Relaxed structures from a DFT study of Be on Ga's site next to a vacancy of Ga in GaN (P63mc)

They can include metastable forms, forms that only their symmetry keeps from distorting, and reference structures, such as a clean host or a free molecule. Many lattices were held, and may come from another functional. Learned potentials proposed many of the starting structures, and made any amorphous part.

A supercell with the defect (1 Be, 76 Ga and 78 N atoms, charge -1, net moment 1 μB), relaxed in HSE06:
155
Lattice="11.1438 -2.7574 5.1846 -1.592 -8.2721 10.3692 6.3679 -5.5148 -10.3692" pbc="T T T"
N 7.963 -6.435 -8.413
Ga 6.367 -7.353 -7.781
N 6.367 -7.351 -5.828
N 9.555 -7.354 -5.824
N 12.74 -7.345 -5.845
N 4.775 -4.595 -5.824
Ga 6.364 -9.19 -5.185
Ga 4.771 -6.437 -5.18
Ga 7.959 -6.436 -5.194
Ga 11.147 -6.432 -5.194
N 6.372 -9.191 -3.231
N 9.555 -9.195 -3.229
N 12.735 -9.189 -3.242
N 15.918 -9.191 -3.234
N 4.783 -6.428 -3.236
N 7.96 -6.438 -3.243
N 11.142 -6.429 -3.234
N 3.189 -3.672 -3.234
N 6.369 -3.66 -3.215
Ga 4.775 -10.109 -2.598
Ga 7.961 -10.112 -2.593
Ga 11.151 -10.12 -2.592
Ga 14.324 -10.114 -2.593
Ga 9.552 -7.353 -2.596
Ga 12.732 -7.353 -2.594
Ga 15.917 -7.354 -2.592
Ga 6.364 -7.35 -2.595
Ga 7.952 -4.588 -2.635
Ga 4.785 -4.589 -2.523
N 8.17 -4.716 -0.717
N 6.369 -12.871 -0.639
N 4.775 -10.117 -0.641
N 7.959 -10.11 -0.638
N 11.156 -10.131 -0.639
N 14.325 -10.118 -0.64
N 3.18 -7.371 -0.634
N 6.363 -7.364 -0.639
N 9.56 -7.37 -0.639
N 12.73 -7.35 -0.639
N 4.727 -4.631 -0.643
N 11.13 -4.575 -0.634
N 3.21 -1.834 -0.634
Ga 4.772 -11.956 -0.011
Ga 11.179 -11.996 -0.007
Ga 14.307 -11.979 -0.003
Ga 7.96 -11.949 -0.002
Ga 6.361 -9.196 -0.004
Ga 9.566 -9.213 -0.004
Ga 12.737 -9.195 0.001
Ga 7.947 -6.483 0.013
Ga 4.778 -6.393 -0.012
Ga 11.137 -6.422 0
Ga 14.326 -6.435 0.007
Ga 3.234 -3.692 -0.01
Ga 1.611 -0.925 -0.001
N 4.773 -11.953 1.948
N 3.178 -9.2 1.949
N 9.549 -14.701 1.953
N 7.956 -11.948 1.953
N 11.145 -11.948 1.953
N 14.335 -11.941 1.953
N 6.366 -9.194 1.952
N 9.557 -9.196 1.95
N 12.74 -9.187 1.956
N 1.587 -6.436 1.955
N 4.769 -6.448 1.956
N 7.961 -6.449 1.956
N 11.145 -6.432 1.955
N 3.172 -3.676 1.957
N 9.561 -3.671 1.961
N 6.371 -3.677 2.207
Ga 12.745 -12.893 2.548
Ga 6.411 -1.767 2.535
Ga 6.366 -12.867 2.593
Ga 9.554 -12.86 2.586
Ga 4.771 -10.115 2.586
Ga 7.962 -10.11 2.586
Ga 11.153 -10.116 2.591
Ga 14.337 -10.105 2.598
Ga 3.177 -7.362 2.588
Ga 6.358 -7.355 2.594
Ga 9.562 -7.363 2.596
Ga 12.748 -7.348 2.601
Ga 1.584 -4.595 2.588
Ga 4.734 -4.622 2.584
Ga 8.007 -4.623 2.595
Ga 11.154 -4.591 2.591
Ga 3.192 -1.843 2.589
N 14.323 -15.624 4.531
N 9.549 -12.864 4.543
N 12.733 -12.877 4.527
N 1.589 -10.11 4.545
N 4.774 -10.111 4.539
N 7.963 -10.107 4.535
N 11.143 -10.109 4.548
N 3.177 -7.356 4.547
N 6.364 -7.352 4.541
N 9.546 -7.355 4.55
N 1.589 -4.595 4.546
N 11.152 -4.592 4.547
N 6.366 -12.863 4.551
N 12.724 -7.344 4.552
N 4.769 -4.605 4.553
N 7.97 -4.605 4.553
Ga 12.737 -14.705 5.177
Ga 11.15 -11.951 5.174
Ga 14.32 -11.954 5.172
Ga 4.769 -11.943 5.194
Ga 7.962 -11.938 5.185
Ga 3.184 -9.194 5.189
Ga 6.37 -9.192 5.177
Ga 9.55 -9.195 5.193
Ga 12.745 -9.185 5.178
Ga 1.58 -6.435 5.183
Ga 4.774 -6.444 5.196
Ga 7.953 -6.444 5.198
Ga 11.144 -6.434 5.184
Ga 3.181 -3.679 5.185
Ga 6.367 -3.673 5.164
Ga 9.559 -3.67 5.179
N 12.733 -14.708 7.135
N 7.96 -11.93 7.137
N 11.142 -11.949 7.134
N 3.196 -9.195 7.14
N 6.377 -9.187 7.106
N 9.542 -9.193 7.147
N 1.593 -6.435 7.137
N 4.784 -6.445 7.148
N 7.951 -6.439 7.148
N 11.137 -6.432 7.138
Ga 9.543 -12.857 7.778
Ga 12.731 -12.87 7.775
Ga 1.607 -10.114 7.781
Ga 4.809 -10.099 7.8
Ga 7.934 -10.089 7.828
Ga 11.135 -10.109 7.777
Ga -0.003 -7.351 7.774
Ga 3.186 -7.357 7.781
Ga 6.37 -7.384 7.827
Ga 9.547 -7.353 7.782
N 11.125 -10.104 9.733
N 4.927 -9.762 9.704
N 3.178 -7.34 9.731
N 9.557 -7.345 9.731
N 7.873 -10.035 9.772
N 6.381 -7.441 9.768
Ga 7.957 -11.851 10.388
Ga 11.143 -11.941 10.37
Ga 3.212 -9.186 10.373
Ga 9.505 -9.184 10.366
Be 6.424 -9.146 10.391
N 6.386 -9.178 12.211
N 11.153 -11.948 12.325
N 9.556 -9.189 12.324
Ga 7.932 -10.082 12.927
